Within r2SCAN, the V_W–N complex in WC (P6̄m2, no. 187) (N environment: 5 W + 1 C, off-lattice host C) is found to have a q_Bader(N) of -1.42 e and a nitrogen atomic volume V from Bader partitioning of 10.2 Å³.
Within r2SCAN on r2SCAN+rVV10 geometries, a surface N atom (bonded to 3 Al, and to Hf of the adsorbate; 0.1 Å above the adsorbate-free surface's top heavy atom) beside intact adsorbed Hf(NMe2)4 on bare AlN(10-10) (coverage 0.59 per nm²) (remark: partly dissociated, with a bond stretched by over 18%) is found to have an initial-state Bader charge of N (no core hole) of -2.25 e and a QTAIM charge of N in the presence of the core hole, including the hole's charge of -1.70 e.
Within r2SCAN on r2SCAN+rVV10 geometries, an N atom (in C12H31MoN4, which has no bond to the surface; bonded to H, 2 C and Mo) of reacted Mo(NtBu)2(NMe2)2 (turned into C12H31MoN4 (with H from the slab, with no bond to the surface)) on H-covered Ru(0001) (θ = 1 ML, fcc sites) (surface concentration Γ = 0.63 nm⁻²) (remark: other products may be lower; a charge-transfer final state, so the main line may lie higher) is found to have a QTAIM charge of N in the presence of the core hole, including the hole's charge of -1.24 e and a Bader electron gain ΔN of the adsorbate in response to core ionization (overestimates the transferred charge) of 0.55.
An N atom (bonded to 2 C and Ta; one of 2 alike) of intact adsorbed Ta(NMe2)5 on W(110) (clean surface) (surface concentration Γ = 0.88 nm⁻²) was studied in r2SCAN on r2SCAN+rVV10 geometries (remark: partly dissociated, with a bond stretched by over 18%; at best metastable, as a reacted form is lower), where its initial-state Bader charge of N (no core hole) equals -1.24 e and its full span of initial-state N 1s XPS shifts within the set of like atoms (highest − lowest) equals 0.13 eV.
Within r2SCAN, a substitutional N impurity at the O site paired with a substitutional W impurity at the Hf site in HfZrO₄ (Pc, no. 7) (polar orthorhombic phase, Hf and Zr in alternate (001) planes, charge +3, on the O site with 2 Hf at 2.04 to 2.13 Å and 1 Zr at 2.17 Å, atom: N with 1 O at 1.47 Å, 1 W at 1.86 Å and 1 Zr at 2.31 Å, part of the defect) is found to have a ground-state partial charge on nitrogen from Bader analysis of -0.66 e.
Within r2SCAN on r2SCAN+rVV10 geometries, an N atom (in C10H31N5Ta; bonded to 2 C and Ta; one of 4 alike) of reacted Ta(NMe2)5 (turned into C10H31N5Ta (with H from the slab, on O)) on hydroxylated (1̄11) face of monoclinic-phase ZrO₂ bearing 4.5 bridging OH groups per square nanometer (surface concentration Γ = 0.75 nm⁻²) (remark: other products may be lower) is found to have an initial-state Bader charge of N (no core hole) of -1.25 e, a QTAIM charge of N in the presence of the core hole, including the hole's charge of -1.20 e, a Bader electron gain ΔN of the adsorbate in response to core ionization (overestimates the transferred charge) of 0.10 and a full span of initial-state N 1s XPS shifts within the set of like atoms (highest − lowest) of 0.24 eV.
Within r2SCAN, a substitutional Mg impurity at the Si site paired with a substitutional N impurity at the C site in 4H-SiC (P6₃mc, no. 186) (4H polytype, charge -1, on the Si site with 4 C at 1.88 to 1.89 Å and the C site with 4 Si at 1.88 to 1.90 Å, atom: N with 3 Si at 1.82 Å and 1 Mg at 2.09 Å, part of the defect) is found to have a ground-state partial charge on nitrogen from Bader analysis of -2.32 e.
A surface N atom (bonded to 2 Si, and to Si of the adsorbate; 0.2 Å below the adsorbate-free surface's top heavy atom) beside reacted SiMe3(NHSiMe3) (split into C5H16NSi2 (on N and Si) and CH3 (on Si)) on bare β-Si3N4(0001) (coverage 0.67 per nm²) was studied in r2SCAN on r2SCAN+rVV10 geometries (remark: the surface is metastable, as it has a lower form; other products may be lower), where its initial-state Bader charge of N (no core hole) equals -2.31 e and its QTAIM charge of N in the presence of the core hole, including the hole's charge equals -1.72 e.
Within r2SCAN on r2SCAN+rVV10 geometries, an N atom (in a molecule with no bond to the surface; bonded to H and 2 C) of intact adsorbed pyrrole on amorphous HfO₂ surface at a coverage of 6.7 OH per nm² (surface concentration Γ = 0.84 nm⁻²) (remark: one small patch, and a learned potential made the glass) is found to have an initial-state Bader charge of N (no core hole) of -1.34 e, a QTAIM charge of N in the presence of the core hole, including the hole's charge of -1.25 e and a Bader electron gain ΔN of the adsorbate in response to core ionization (overestimates the transferred charge) of 0.11.
An N atom (in C6H18HfN3; bonded to 2 C and Hf) of the adsorbed product of the step Hf(NMe2)4 → Hf(NMe2)3* + NMe2* on bare Ta(110) (coverage 0.81 per nm²) was studied in r2SCAN on r2SCAN+rVV10 geometries (remark: the product may have lower forms), where its initial-state Bader charge of N (no core hole) equals -1.30 e.
An N atom (bonded to 3 Si, and to Co of the surface) of intact adsorbed trisilylamine on Co(0001) (clean surface) (surface concentration Γ = 1.19 nm⁻²) was studied in r2SCAN on r2SCAN+rVV10 geometries (remark: at best metastable, as a reacted form is lower), where its initial-state Bader charge of N (no core hole) equals -2.21 e, its QTAIM charge of N in the presence of the core hole, including the hole's charge equals -1.73 e and its Bader electron gain ΔN of the adsorbate in response to core ionization (overestimates the transferred charge) equals 0.90.
A substitutional Si impurity at the B site paired with a substitutional Si impurity at the B site in hexagonal BN (expt. lattice, Q = 0) was studied in r2SCAN, where its Bader charge of one N atom 0.9 Å from the defect center equals -2.29 e, its Bader charge of one N atom 2.0 Å from the defect center equals -2.26 e, its Bader charge of one N atom 2.1 Å from the defect center equals -2.25 e, its Bader charge of one B atom 2.2 Å from the defect center equals 2.23 e, its Bader charge of one N atom 2.7 Å from the defect center equals -2.25 e and its Bader charge of one N atom 2.8 Å from the defect center equals -2.24 e.
A N interstitial in Ta₂AlC (P6₃/mmc, no. 194) (most favorable position, N surrounded by 3 Al and 2 Ta atoms) was studied in r2SCAN, where its q_Bader(N) equals -2.27 e and its nitrogen atomic volume V from Bader partitioning equals 13.2 Å³.
Within r2SCAN, N on O's site next to Si on La's site in hexagonal La2O3 (P-3m1) (charge 0, on the O site with 4 La at 2.37 to 2.45 Å, atom: N with 1 Si at 1.71 Å and 3 La at 2.50 to 2.62 Å, part of the defect) is found to have a ground-state partial charge on nitrogen from Bader analysis of -2.00 e.
An N atom (in C2H6N; bonded to 2 C, and to Ge of the surface) of the adsorbed product of the step Ti(NMe2)4 → Ti(NMe2)3* + NMe2* on clean Ge(100)-p(2×2) surface with asymmetric dimers (surface concentration Γ = 0.78 nm⁻²) was studied in r2SCAN on r2SCAN+rVV10 geometries (remark: the product may have lower forms), where its initial-state Bader charge of N (no core hole) equals -1.26 e, its QTAIM charge of N in the presence of the core hole, including the hole's charge equals -1.20 e and its Bader electron gain ΔN of the adsorbate in response to core ionization (overestimates the transferred charge) equals 0.30.
Within r2SCAN, a Rh interstitial in wurtzite GaN (defect charge of +3) is found to have a q_Bader(N) averaged over 6 atoms 2.2 Å from the defect center of -1.51 e, a q_Bader(Ga) averaged over 3 atoms 2.3 Å from the defect center of 1.58 e, a q_Bader(Ga) averaged over 2 atoms 2.7 Å from the defect center of 1.61 e, a Bader charge of one Ga atom 2.8 Å from the defect center of 1.62 e and a q_Bader(Ga) averaged over 3 atoms 3.8 Å from the defect center of 1.62 e.
Within r2SCAN on r2SCAN+rVV10 geometries, an N atom (bonded to 2 C and Si, and to Ta of the surface; one of 2 alike) of intact adsorbed SiH2(NEt2)2 on uncovered, distorted (100) face of TaN in its cubic phase (surface concentration Γ = 0.65 nm⁻²) (remark: the thin slab distorts; the surface is metastable, as it has a lower form) is found to have an initial-state Bader charge of N (no core hole) of -1.47 e.
Within r2SCAN on r2SCAN+rVV10 geometries, a surface N atom (bonded to 3 Ti, and to Al of the adsorbate; level with the adsorbate-free surface's top heavy atom) beside the adsorbed product of the step N-H* + AlCl3 → N-AlCl2* + HCl on TiN(111), with a full layer of NH in the places of the next N (coverage 1.08 per nm²) (remark: an idealized termination; the product may have lower forms) is found to have an initial-state Bader charge of N (no core hole) of -1.75 e and a QTAIM charge of N in the presence of the core hole, including the hole's charge of -1.47 e.
An N atom (bonded to 2 C and Hf, and to Si of the surface) of intact adsorbed HfCp(NMe2)3 on bare, unpassivated NiSi(010) (space group No. 62, Pnma setting, b shortest) (surface concentration Γ = 0.44 nm⁻²) was studied in r2SCAN on r2SCAN+rVV10 geometries (remark: the thin slab distorts; the surface is metastable, as it has a lower form), where its initial-state Bader charge of N (no core hole) equals -1.48 e, its QTAIM charge of N in the presence of the core hole, including the hole's charge equals -1.32 e and its Bader electron gain ΔN of the adsorbate in response to core ionization (overestimates the transferred charge) equals 0.44.
An N atom (in C4H10NSi; bonded to 2 C and Si) of reacted SiH3(NEt2) (split into C4H10NSi (on Rh) and 3 × H (on Rh)) on Rh(111) (clean surface) (surface concentration Γ = 1.01 nm⁻²) was studied in r2SCAN on r2SCAN+rVV10 geometries (remark: other products may be lower), where its initial-state Bader charge of N (no core hole) equals -1.57 e, its QTAIM charge of N in the presence of the core hole, including the hole's charge equals -1.35 e and its Bader electron gain ΔN of the adsorbate in response to core ionization (overestimates the transferred charge) equals 0.78.